| Compound | Symmetry | experimental value | Method | Calculated direct band gap [eV] |
|---|---|---|---|---|
| RbAg3Te2 | C2/m, monoclinic | - | HSE | 1.00 |
| KNa2Sb | Fm-3m, cubic | band gap 1.0 eV (cubic, AlCu2Mn type, p-type) | HSE | 1.50 |